## half-Heusler ZrCoSb (F-43m)
r²SCAN results
ρ_calc: 8.09 g/cm3
decomposition energy (negative if stable): -222 meV atom⁻¹
atomization energy per atom: 5.09 eV per atom